DFT results

| Formula | Space group | System | Theory | Remark | Result |
|---|---|---|---|---|---|
| amorphous InGaZnO4 (cooled at 270 K/ps) | - | O atom (bonded to 2 Ga and 1 Zn; 2.84 Å from the defect) at interstitial H (charge -1; as a hydroxyl; nearest metals Ga at 2.6 Å, Zn at 2.6 Å, Ga at 2.7 Å, Zn at 2.7 Å and In at 3.0 Å) | r2SCAN | not checked against measurements; a learned potential made the glass; it may ionize in a larger cell; metals trap two of the electrons, and in HSE06 such forms are almost never as stable as charge +1; includes a lasting rearrangement of the glass; without the cell's charged background, about 0.2 eV higher per unit of positive charge; with the core hole its sign may differ | O 1s binding energy shift in the initial-state approximation, relative to the O mean in the pristine film 0.10 eV; initial-state O 1s core-level shift (CLS) from the same atom's binding energy in the pristine structure -0.64 eV |
| α-quartz SiO2 | P3221, #154 | pair made of a P-on-Si substitution and a C-on-O substitution, charge 0, spin 1/2, about C1 symmetry, nucleus: O with 2 Si at 1.61 to 1.63 Å, 2.81 Å from the atom with the most spin | PBEsol on HSE06 geometries | - | Fermi contact hyperfine coupling a_iso of ¹⁷O -3.00 MHz; anisotropic ¹⁷O hyperfine coupling constant b (A∥ = a + 2b) -5.07 MHz; oxygen-17 quadrupole coupling constant (QCC) -4.89 MHz; Voronoi spin population of the atom 0.030 electrons |